Calculated properties

Pb2SSe (space group R-3m), +0.75% biaxial strain in the (0001) plane by GGA-PBE → out-of-plane strain ε<sub>⊥</sub> for the (0001) orientation -0.749 %
ordered Zr0.5Ti0.5PBr, free-standing 2D crystal by revPBE → work function Φ 5.06 eV
312 MAX phase Ti<sub>3</sub>C<sub>2</sub>Ge, ε<sub>biax</sub> = -2.4% in the (0001) plane by GGA-PBE → out-of-plane strain ε<sub>⊥</sub> for the (0001) orientation 1.335 %
NaAuCl<sub>2</sub> (space group P4/mmm) by PET-OMat-S (machine-learned potential) → elastic stiffness constant C<sub>44</sub> 7.75 GPa, Hill-averaged Poisson ratio 0.437, aggregate compressional wave velocity V<sub>P</sub> 2.789 km/s, v<sub>t</sub> (polycrystal) 0.936 km/s, θ<sub>D</sub> from elastic constants 112.5 K